DFT results

Compound	Case	Method	Remark	Result
bare W(110) surface	S atom (in C4H9S; bonded to C, and to 3 W of the surface) of reacted BuSH (split into C4H9S (on W) and H (on W)), coverage = 0.88/nm2	r2SCAN ΔSCF on r2SCAN+rVV10 geometries	its lab check passed, but had no case like this; other products may be lower	S 2p3/2 core-electron binding energy (CEBE) from EF on a scale anchored to one measured line 162.96 eV
bare NiSi (010) substrate (Pnma axes, b < a, c)	S atom (bonded to O and 2 Cl, and to Si of the surface) of intact adsorbed SOCl2, coverage = 0.89/nm2	PBEsol ΔSCF on r2SCAN+rVV10 geometries	its lab check passed, but had no case like this; the thin slab distorts; the surface is metastable, as it has a lower form; at best metastable, as a reacted form is lower	S 2p3/2 core-electron binding energy (CEBE) from EF on a scale anchored to one measured line 164.05 eV
bare (100)-oriented silicon surface with asymmetric dimers in a primitive (2×2) pattern	S atom (in C2H5S; bonded to C, and to Si of the surface) of reacted EtSH (split into C2H5S (on Si) and H (on Si)), coverage = 0.85/nm2	HSE06 ΔSCF on r2SCAN+rVV10 geometries	its lab check passed, but had no case like this; other products may be lower	S 2p3/2 core ionization energy (relative to the vacuum level of the surface with no adsorbate, calibrated using one experimental peak) 167.17 eV
Ru(0001) surface with a 1/4 ML p(2×2) oxygen adlayer in hcp hollow sites	S atom (bonded to 3 O and C) of intact adsorbed MeSO3H, coverage = 0.99/nm2	PBEsol ΔSCF on r2SCAN+rVV10 geometries	its lab check passed, but had no case like this; at best metastable, as a reacted form is lower	S 2p3/2 core-electron binding energy (CEBE) from EF on a scale anchored to one measured line 167.98 eV
(001)Si/SiO₂ structure (model no. 3)	added S atom (bonded to 2 Si at 2.12 Å with an angle of 114°; 1.9 Å into the Si from the interface) at a regular Si-Si bond with added S (charge 0; 1.5 Å into the Si from the interface) in a stack	r2SCAN ΔSCF on HSE06 geometries	atoms' shifts narrowly missed their lab check; one small model of the interface	S 2p3/2 BE (vs. Si VBM, calibrated to one measured peak) 161.60 eV
bare Rh(111) surface	S atom (bonded to O and 2 Cl, and to Rh of the surface) of intact adsorbed SOCl2, coverage = 1.01/nm2	RPBE ΔSCF on r2SCAN+rVV10 geometries	at best metastable, as a reacted form is lower	S 2p3/2 core-electron binding energy (CEBE) from EF on a scale anchored to one measured line 165.22 eV
SiO₂(101) (α-cristobalite, single SiOH: 4.9 nm⁻²)	S atom (in Cl3HMoS; bonded to H and Mo) of the adsorbed product of the step O-MoCl4* + H2S → O-MoCl3(SH)* + HCl (earlier: MoCl5 binds at O-H and loses Cl as HCl), coverage = 0.61/nm2	PBEsol ΔSCF on r2SCAN+rVV10 geometries	its lab check passed, but had no case like this; the product may have lower forms	S 2p3/2 core ionization energy (relative to the vacuum level of the surface with no adsorbate, calibrated using one experimental peak) 168.95 eV
amorphous InGaZnO₄ with 6.9 OH groups/nm²	S atom (bonded to H and C, and to Ga of the surface; donating an H bond to O) of intact adsorbed EtSH, coverage = 0.86/nm2	r2SCAN ΔSCF on r2SCAN+rVV10 geometries	its lab check passed, but had no case like this; one small patch, and a learned potential made the glass; the surface is metastable, as it has a lower form	S 2p3/2 core ionization energy (relative to the vacuum level of the surface with no adsorbate, calibrated using one experimental peak) 168.48 eV
bare TiN(100)	S atom (bonded to 2 H, and to Ti of the surface) of intact adsorbed H2S, coverage 0.86 per nm²	r2SCAN ΔSCF on r2SCAN+rVV10 geometries	its lab check passed, but had no case like this	S 2p3/2 core-electron binding energy (CEBE) from EF on a scale anchored to one measured line 164.67 eV
zinc-blende ZnS(110), with one H2S for each top Zn, a third of them split into SH and H	surface S atom (bonded to 3 Zn; accepting an H bond from S; 1.9 Å below the surface's top heavy atom; one of 4 alike)	PBEsol ΔSCF on r2SCAN+rVV10 geometries	its lab check passed, but had no case like this; the surface is metastable, as it has a lower form	EB(S 2p3/2) (E_vac = 0, calibrated to one experimental line) 166.24 eV; binding energy offset of the sulfur 2p3/2 photoemission peak from the substrate's own peak -0.24 eV
hydroxyl-terminated bixbyite In₂O₃(111) with 3.4 bridging OH groups per square nanometer	S atom (in C2H5S; bonded to C, and to In of the surface; accepting 2 H bonds from O) of reacted EtSH (split into C2H5S (on In) and H (on O)), coverage = 0.56/nm2	r2SCAN ΔSCF on r2SCAN+rVV10 geometries	its lab check passed, but had no case like this; other products may be lower	S 2p3/2 core ionization energy (relative to the vacuum level of the surface with no adsorbate, calibrated using one experimental peak) 165.88 eV
pristine α-Al₂O₃(0001)	S atom (bonded to H and C, and to Al of the surface) of intact adsorbed EtSH, coverage = 0.73/nm2	r2SCAN ΔSCF on r2SCAN+rVV10 geometries	its lab check passed, but had no case like this	S 2p3/2 core ionization energy (relative to the vacuum level of the surface with no adsorbate, calibrated using one experimental peak) 169.89 eV
bare Mo(110) surface	S atom (bonded to 2 H, and to 2 Mo of the surface) of intact adsorbed H2S, coverage = 0.89/nm2	RPBE ΔSCF on r2SCAN+rVV10 geometries	at best metastable, as a reacted form is lower	S 2p3/2 core-electron binding energy (CEBE) from EF on a scale anchored to one measured line 164.18 eV
bare monoclinic HfO2(-111)	S atom (bonded to 2 H, and to Hf of the surface; donating an H bond to O) of intact adsorbed H2S, coverage 0.76 per nm²	r2SCAN ΔSCF on r2SCAN+rVV10 geometries	its lab check passed, but had no case like this; at best metastable, as a reacted form is lower	S 2p3/2 core ionization energy (relative to the vacuum level of the surface with no adsorbate, calibrated using one experimental peak) 168.83 eV
bare Ir(111)	S atom (bonded to 2 H, and to Ir of the surface) of intact adsorbed H2S, coverage 0.98 per nm²	r2SCAN ΔSCF on r2SCAN+rVV10 geometries	at best metastable, as a reacted form is lower	S 2p3/2 core-electron binding energy (CEBE) from EF on a scale anchored to one measured line 163.95 eV
bare RuAl(110)	S atom (bonded to H and C, and to 2 Ru of the surface) of intact adsorbed MeSH, coverage 1.00 per nm²	r2SCAN ΔSCF on r2SCAN+rVV10 geometries	its lab check passed, but had no case like this; at best metastable, as a reacted form is lower	S 2p3/2 core-electron binding energy (CEBE) from EF on a scale anchored to one measured line 164.23 eV
clean CoSi₂(111) surface with Si–Co–Si trilayer termination	S atom (bonded to H and C, and to Co of the surface) of intact adsorbed EtSH, coverage = 0.91/nm2	PBEsol ΔSCF on r2SCAN+rVV10 geometries	its lab check passed, but had no case like this	S 2p3/2 core-electron binding energy (CEBE) from EF on a scale anchored to one measured line 163.58 eV
OH-terminated MgO(111) with a bridging OH density of 13.1 nm⁻²	S atom (in C2H5S, which has no bond to the surface; bonded to C) of the adsorbed product of the step OH* + EtSH → SEt* + H2O, coverage = 1.09/nm2	HSE06 ΔSCF on r2SCAN+rVV10 geometries	its lab check passed, but had no case like this; the product may have lower forms	S 2p3/2 core ionization energy (relative to the vacuum level of the surface with no adsorbate, calibrated using one experimental peak) 164.01 eV
AlN(101̄0) with one NH₂ on each surface Al atom and one H on each surface N atom	S atom (in SH, which has no bond to the surface; bonded to H; accepting 5 H bonds from N) of reacted H2S (split into SH (with no bond to the surface) and H (on N)), coverage = 1.08/nm2	r2SCAN ΔSCF on r2SCAN+rVV10 geometries	its lab check passed, but had no case like this; other products may be lower	S 2p3/2 core ionization energy (relative to the vacuum level of the surface with no adsorbate, calibrated using one experimental peak) 164.78 eV
bare GaN(10-10)	S atom (in SH; bonded to H, and to Ga of the surface) of reacted H2S (split into SH (on Ga) and H (on N)), coverage 1.01 per nm²	HSE06 ΔSCF on r2SCAN+rVV10 geometries	its lab check passed, but had no case like this; other products may be lower	S 2p3/2 core ionization energy (relative to the vacuum level of the surface with no adsorbate, calibrated using one experimental peak) 166.94 eV
clean monoclinic ZrO₂(1̄11) surface	S atom (in SH; bonded to H, and to Zr of the surface) of reacted H2S (split into SH (on Zr) and H (on O)), coverage = 0.75/nm2	PBEsol ΔSCF on r2SCAN+rVV10 geometries	its lab check passed, but had no case like this; other products may be lower	S 2p3/2 core ionization energy (relative to the vacuum level of the surface with no adsorbate, calibrated using one experimental peak) 166.71 eV
bare Co(0001)	S atom (in C6H5S; bonded to C, and to 2 Co of the surface) of reacted PhSH (split into C6H5S (on Co) and H (on Co)), coverage 1.19 per nm²	RPBE ΔSCF on r2SCAN+rVV10 geometries	its lab check passed, but had no case like this; other products may be lower	S 2p3/2 core-electron binding energy (CEBE) from EF on a scale anchored to one measured line 162.33 eV
bare (110) face of NiAl	S atom (bonded to H and C, and to Ni of the surface) of intact adsorbed MeSH, coverage = 1.08/nm2	PBEsol ΔSCF on r2SCAN+rVV10 geometries	its lab check passed, but had no case like this	S 2p3/2 core-electron binding energy (CEBE) from EF on a scale anchored to one measured line 163.76 eV
bare Cu(111)	S atom (bonded to 3 O and C) of intact adsorbed MeSO3H, coverage 1.14 per nm²	PBEsol ΔSCF on r2SCAN+rVV10 geometries	its lab check passed, but had no case like this	S 2p3/2 core-electron binding energy (CEBE) from EF on a scale anchored to one measured line 168.14 eV
bare C54-TiSi2(001)	S atom (bonded to 2 H, and to Ti of the surface) of intact adsorbed H2S, coverage 0.64 per nm²	r2SCAN ΔSCF on r2SCAN+rVV10 geometries	its lab check passed, but had no case like this; the thin slab distorts; the surface is metastable, as it has a lower form; at best metastable, as a reacted form is lower	S 2p3/2 core-electron binding energy (CEBE) from EF on a scale anchored to one measured line 164.34 eV
gaseous thiophene	S atom (bonded to 2 C), gas phase, single molecule	HSE06 ΔSCF on r2SCAN+rVV10 geometries	-	EB(S 2p3/2) (E_vac = 0, calibrated to one experimental line) 169.86 eV; S 2p3/2 XPS peak shift in binding energy, referenced to S with 2 bonded H neighbours in H₂S vapour -0.34 eV
h-BN on monolayer MoS2	mean line of the regular S atoms inside the monolayer MoS2 in a stack	PBEsol ΔSCF on HSE06+D3(BJ) geometries	one small model of the interface	core-level S 2p3/2 binding energy (from the valence band maximum of monolayer MoS2, calibrated to one measured line) 161.33 eV
amorphous HfO2 on monolayer MoS2	mean line of the regular S atoms inside the monolayer MoS2 in a stack	PBEsol ΔSCF on HSE06+D3(BJ) geometries	one small model of the interface	core-level S 2p3/2 binding energy (from the valence band maximum of monolayer MoS2, calibrated to one measured line) 161.27 eV
Si0.5Ge0.5(100)-(2×1), with one H on each dimer atom	S atom (in F4S, which has no bond to the surface; bonded to 4 F) of reacted SF6 (split into F4S (with no bond to the surface) and 2 × F (on Si)), coverage 0.82 per nm²	r2SCAN ΔSCF on r2SCAN+rVV10 geometries	its lab check passed, but had no case like this; one random arrangement of the alloy; other products may be lower; less sure, as electrons probably drifted into a level that the hole pulls down; a charge-transfer final state, so the main line may lie higher	S 2p3/2 core ionization energy (relative to the vacuum level of the surface with no adsorbate, calibrated using one experimental peak) 173.82 eV
gaseous sulfur tetrafluoride (SF4)	S atom (bonded to 4 F), gas phase, single molecule	RPBE ΔSCF on r2SCAN+rVV10 geometries	-	EB(S 2p3/2) (E_vac = 0, calibrated to one experimental line) 176.99 eV; S 2p3/2 XPS peak shift in binding energy, referenced to S with 2 bonded H neighbours in H₂S vapour 6.79 eV